Computed values

With r2SCAN+rVV10, we obtain for single layer Sn2SSe of SnS type (upper: Sn and S, lower: Sn and Se) (uniform polarization reversal at fixed lattice, s is the path length over all atoms) (remark: not checked against measurements) a polar displacement of the metal atoms along the armchair direction at s = 0.09 Å of 0.38 angstrom, a polar displacement of the metal atoms along the armchair direction at s = 0.23 Å of 0.29 angstrom, a polar displacement of the metal atoms along the armchair direction at s = 0.34 Å of 0.20 angstrom, a polar displacement of the metal atoms along the armchair direction at s = 0.46 Å of 0.11 angstrom and a polar displacement of the metal atoms along the armchair direction at s = 0.57 Å of 0.00 angstrom.